| Crystal | Space group | Case | Functional | Result |
|---|---|---|---|---|
| LiAg5Cd4 | P-1 | (02-1) surface | the study of adsorption in HSE06 (starting from r2SCAN's structures) | CO adsorption energy (HSE06) -0.34 eV |
| rhombohedral CuTaF6 | R-3 | (01-12) slab | the study of adsorption in HSE06 (starting from r2SCAN+rVV10's structures) | CO adsorption energy (HSE06) -1.05 eV |
| monoclinic SnSbTe3 | P21/m | (0 0 1) slab | the study of adsorption in HSE06 (starting from r2SCAN+rVV10's structures) | CO adsorption energy (HSE06) 0.01 eV |
| orthorhombic NiRhGe2 | Pmc21 | (1 1 0) slab | the study of adsorption in HSE06 (starting from r2SCAN's structures) | CO adsorption energy (HSE06) -1.28 eV |
| orthorhombic SrIn2O4 | Pnma | (0 0 1) slab | the study of adsorption in HSE06 (starting from r2SCAN+rVV10's structures) | CO adsorption energy (HSE06) -0.26 eV |
| GaAlP2 | P-4m2 | (112) surface | the study of adsorption in HSE06 (starting from r2SCAN's structures) | CO adsorption energy (HSE06) -0.51 eV |
| Cd2SnGeN4 | Pmn21 | (010) surface | the study of adsorption in HSE06 (starting from r2SCAN's structures) | CO adsorption energy (HSE06) -0.54 eV |
| ScNbNi2Sn2 | I-42d | (100) surface, slab: large | the study of adsorption in HSE06 (starting from r2SCAN+rVV10's structures) | CO adsorption energy (HSE06) -2.15 eV |
| orthorhombic Cu2ZnIn2S5 | C2221 | (0 1 1) slab, slab: large | the study of adsorption in HSE06 (starting from r2SCAN+rVV10's structures) | CO adsorption energy (HSE06) -0.46 eV |
| tetragonal AuSn5Se4 | I4/mmm | (0 0 1) slab | the study of adsorption in HSE06 (starting from r2SCAN+rVV10's structures) | CO adsorption energy (HSE06) -0.01 eV |
| AgCuInGaTe4 | I-4 | (100) surface | the study of adsorption in HSE06 (starting from r2SCAN's structures) | CO adsorption energy (HSE06) -0.06 eV |
| Rb3GeSe3 | C2/c | (010) surface | the study of adsorption in HSE06 (starting from r2SCAN+rVV10's structures) | CO adsorption energy (HSE06) -0.14 eV |
| orthorhombic Ti3Mo3B4 | Amm2 | (1 2 2) slab | the study of adsorption in HSE06 (starting from r2SCAN's structures) | CO adsorption energy (HSE06) -2.688 eV |
| orthorhombic CaTiO3 | Pnma | (001) surface | the study of adsorption in HSE06 (starting from r2SCAN's structures) | CO adsorption energy (HSE06) -0.20 eV |
| tetragonal Rb4AuS | P4/nmm | (0 0 1) slab, slab: large | the study of adsorption in HSE06 (starting from r2SCAN+rVV10's structures) | CO adsorption energy (HSE06) 0.11 eV |
| rhombohedral CN | R-3m | (0001) slab, slab: large | the study of adsorption in HSE06 (starting from r2SCAN+rVV10's structures) | CO adsorption energy (HSE06) 0.00 eV |
| hexagonal GeSb4Te7 | P-3m1 | (10-13) surface | the study of adsorption in HSE06 (starting from r2SCAN+D4's structures) | CO adsorption energy (HSE06) -0.02 eV |
| tetragonal CdZnGe2P4 | I-4 | (1 0 0) slab | the study of adsorption in HSE06 (starting from r2SCAN's structures) | CO adsorption energy (HSE06) -0.19 eV |
| tetragonal Ag2GaAlTe4 | I-4 | (1 1 0) slab | the study of adsorption in HSE06 (starting from r2SCAN+rVV10's structures) | CO adsorption energy (HSE06) -0.29 eV |
| orthorhombic OsSi2 | Cmce | (1 1 0) slab | the study of adsorption in HSE06 (starting from r2SCAN+rVV10's structures) | CO adsorption energy (HSE06) -1.67 eV |
| rhombohedral Sc2CSe | R-3m | (10-14) slab, slab: large | the study of adsorption in HSE06 (starting from r2SCAN's structures) | CO adsorption energy (HSE06) -1.65 eV |
| cubic Ga4AsP3 | P-43m | (1 0 0) slab | the study of adsorption in HSE06 (starting from r2SCAN's structures) | CO adsorption energy (HSE06) -0.23 eV |
| orthorhombic HfOsSi | Ima2 | (1 0 0) slab | the study of adsorption in HSE06 (starting from r2SCAN's structures) | CO adsorption energy (HSE06) -3.301 eV |
| monoclinic AgMgGaTe3 | Cm | (0 1 0) slab | the study of adsorption in HSE06 (starting from r2SCAN+rVV10's structures) | CO adsorption energy (HSE06) -0.35 eV |
| cubic ZrB | - | (1 0 0) slab | the study of adsorption in HSE06 (starting from r2SCAN's structures) | CO adsorption energy (HSE06) -2.725 eV |
| MgHgSn2P4 | I-4 | (100) surface | the study of adsorption in HSE06 (starting from r2SCAN's structures) | CO adsorption energy (HSE06) -0.31 eV |
| monoclinic SnGe2O6 | C2/c | (1 1 -1) slab | the study of adsorption in HSE06 (starting from r2SCAN's structures) | CO adsorption energy (HSE06) -1.27 eV |
| tetragonal Tl2HgSnTe4 | I-42m | (1 1 0) slab | the study of adsorption in HSE06 (starting from r2SCAN+rVV10's structures) | CO adsorption energy (HSE06) -0.03 eV |
| rhombohedral Cs2PbNb6Cl18 | R-3 | (01-12) slab | the study of adsorption in HSE06 (starting from r2SCAN+rVV10's structures) | CO adsorption energy (HSE06) -0.07 eV |
| monoclinic Ba2Ti3Nb4O18 | P21/c | (1 0 0) slab | the study of adsorption in HSE06 (starting from r2SCAN's structures) | CO adsorption energy (HSE06) -0.26 eV |
| hexagonal BaAg3Te3 | P63/m | (21-30) slab | the study of adsorption in HSE06 (starting from r2SCAN's structures) | CO adsorption energy (HSE06) -0.34 eV |
| monoclinic Pb2WO5 | C2/m | (1 1 0) slab | the study of adsorption in HSE06 (starting from r2SCAN's structures) | CO adsorption energy (HSE06) -0.07 eV; H2O adsorption energy (HSE06) -0.46 eV; ΔE_ad(CO) − ΔE_ad(H2O) from hybrid DFT (HSE06) 0.39 eV |